Calculated properties

A (110)-oriented film of Mo1 Ta4 V1 (thickness ≈ 9 Å, Ti substituted for the outermost V) was studied in HSE, where its E_vac − EF equals 4.9 eV.
Within BEEF-vdW, a (10-10)-oriented film of Al3 Ga2 Ir1 Sc3 (film thickness ~12 Å, plane indexed on the ordered lattice, In replacing the outermost Ga atoms) is found to have an E_vac − EF of 4.0 eV.
Within BEEF-vdW, a tetragonal Ag1 Rh2 Sc3(110) slab (P4/mmm, No. 123) (d_slab = 6.8 Å) is found to have an E_vac − EF of 3.9 eV.
Within GGA-PBEsol, a (11-20) film of Ta4SnC2P (about 8 Å thick (on the ordered crystal's own axes), with Si for the outermost Sn) is found to have an E_vac − EF of 4.2 eV.
Within HISS, the (001) surface of AgAsS (Pnma) (11.8 Å film) is found to have an E_vac − EF of 5.2 eV.
Within HISS, a (110)-oriented film of Au4 Ca1 Sc1 (thickness ≈ 10 Å, Cu substituted for the outermost Au) is found to have an E_vac − EF of 3.3 eV.
Within GGA-PBEsol, a cubic Bi1 Ca1 Pd1(110) slab (F-43m, No. 216) (d_slab = 7.1 Å) is found to have an E_vac − EF of 3.7 eV.
The (001) surface of MgScGa (Pnma) (4.1 Å film) was studied in GGA-PBEsol, where its E_vac − EF equals 3.6 eV.
an orthorhombic C1 Hf2 N1 Zr2(100) slab (Cmmm, No. 65) (d_slab = 15.1 Å) was studied in optB88-vdW, where its E_vac − EF equals 3.0 eV.
a tetragonal Rh1 Ta5(110) slab (P4/mmm, No. 123) (d_slab = 6.9 Å) was studied in HSE, where its E_vac − EF equals 4.6 eV.
Within r²SCAN, an orthorhombic O3 Ru1 Y1(001) slab (Pnma, No. 62) (d_slab = 10.2 Å) (remark: doubtful: a missing or small moment may come from starting with too little spin, or none) is found to have an E_vac − EF of 3.9 eV.
Within r2SCAN+D3(BJ), a free-standing 2D crystal of monoclinic In2 S3 Sb2 Te3 (Pm, No. 6) (2-layer stack) (remark: doubtful) is found to have an E_vac − EF of 5.2 eV.
a monoclinic tungsten diphosphide(110) slab (d_slab = 8.7 Å) was studied in SCAN+rVV10, where its E_vac − EF equals 5.0 eV.
a tetragonal Mo1 Ta6(101) slab (I4/mmm, No. 139) (d_slab = 9.6 Å) was studied in r²SCAN, where its E_vac − EF equals 3.7 eV.
The (110) surface of CuPtSb (F-43m) (12.9 Å film) was studied in GGA-PBEsol, where its E_vac − EF equals 4.8 eV.
an orthorhombic As1 Ni2 Sn1(001) slab (Pmmn, No. 59) (d_slab = 6.5 Å) was studied in LDA, where its E_vac − EF equals 4.0 eV.
Within LDA, a tetragonal Ce1 Sb1 Te1(001) slab (P4/nmm, No. 129) (d_slab = 9.0 Å) is found to have an E_vac − EF of 4.7 eV.
The (110) surface of Zr8N2O3 (C2/m) (5.5 Å film) was studied in GGA-PBEsol, where its E_vac − EF equals 3.3 eV.
Within r²SCAN, a tetragonal Mo8 Ta1(110) slab (I4/mmm, No. 139) (d_slab = 13.3 Å) is found to have an E_vac − EF of 4.5 eV.
a hexagonal Au3 Ga6 Sr2(10-10) slab (P-62m, No. 189) (d_slab = 20.3 Å) was studied in AM05, where its E_vac − EF equals 3.1 eV.
The (10-10) surface of Hf2Si (P-62m) (6.3 Å film) was studied in r2SCAN+SOC, where its E_vac − EF equals 4.0 eV.
a rhombohedral Fe6 Ge4 Zr1(0001) slab (R-3m, No. 166) (d_slab = 13.1 Å) was studied in GGA-PBEsol (remark: not the ground state), where its E_vac − EF equals 5.0 eV.
Within r2SCAN+SOC, a tetragonal Sb2 Ti5 Zn1(101) slab (I4/mcm, No. 140) (d_slab = 11.4 Å) is found to have an E_vac − EF of 3.8 eV.
A (001) slab of westerveldite (iron monoarsenide) (d_slab = 8.9 Å) was studied in HSEsol (remark: not the ground state; doubtful), where its E_vac − EF equals 4.9 eV.